Calculated properties

At the r²SCAN+rVV10 level, BiGaSe3 in P21/m shows a density ρ of 6.08 g cm⁻³ and a cohesion energy of 3.24 eV/atom.